First-principles data

r2SCAN meta-GGA gives an O vacancy holding one H in amorphous In-Ga-Sn oxide (In:Ga:Sn = 1:1:1) (charge -1, with H bonded to Ga at 1.65 Å, In at 2.09 Å, and 2.62 Å from the nearest O) (remark: a learned potential made the glass; this method's wavenumbers just missed their lab check) a largest harmonic wavenumber of the hydrogen vibrations of 1618 1/cm and a net Bader charge of H of -0.49 e.

r2SCAN meta-GGA predicts that an O vacancy holding one H in amorphous In-Al oxide (In:Al = 2:1) (charge -1, with H bonded to Al at 1.63 Å, In at 1.99 Å, and 2.54 Å from the nearest O) (remark: a learned potential made the glass; this method's wavenumbers just missed their lab check) has a largest harmonic wavenumber of the hydrogen vibrations of 1794 1/cm and a net Bader charge of H of -0.71 e.

r2SCAN meta-GGA gives hydrogen interstitial (H_i) in a-In-W-Zn-O with In:W:Zn = 3:1:2 (total charge -1, r(In–H) = 1.73 Å, r(H···O) = 2.62 Å to the nearest O) (remark: a learned potential made the glass; this method's wavenumbers just missed their lab check) a largest harmonic wavenumber of the hydrogen vibrations of 1757 1/cm and a net Bader charge of H of -0.34 e.

r2SCAN meta-GGA gives H_O in a-InHfO (In:Hf = 5:1) (charge +1, with H bonded to In at 1.95 Å, Hf at 2.23 Å, In at 2.29 Å, and 2.35 Å from the nearest O) (remark: a learned potential made the glass; this method's wavenumbers just missed their lab check) a largest harmonic wavenumber of the hydrogen vibrations of 1237 1/cm and a net Bader charge of H of -0.55 e.

r2SCAN meta-GGA gives an H interstitial in amorphous In-Ga-Sn-Zn-O with atomic ratio In:Ga:Sn:Zn = 2:1:1:2 (total charge -1, r(Ga–H) = 1.65 Å, r(H···O) = 2.46 Å to the nearest O) (remark: a learned potential made the glass; this method's wavenumbers just missed their lab check) a largest harmonic wavenumber of the hydrogen vibrations of 1552 1/cm and a net Bader charge of H of -0.47 e.

r2SCAN meta-GGA gives interstitial hydrogen in amorphous tin zinc oxide (Sn:Zn = 1:2) (total charge -1, r(H–Sn) = 1.80 Å, r(H–Zn) = 2.20 Å, r(H···O) = 2.46 Å to the nearest O) (remark: a learned potential made the glass; this method's wavenumbers just missed their lab check) a largest harmonic wavenumber of the hydrogen vibrations of 1566 1/cm.

r2SCAN meta-GGA gives hydrogen interstitial (H_i) in a-In-Si-Zn-O with In:Si:Zn = 3:1:2 (total charge -1, r(H–In) = 1.72 Å, r(H–Zn) = 1.76 Å, r(H···O) = 2.56 Å to the nearest O) (remark: a learned potential made the glass; this method's wavenumbers just missed their lab check) a largest harmonic wavenumber of the hydrogen vibrations of 1882 1/cm and a net Bader charge of H of -0.37 e.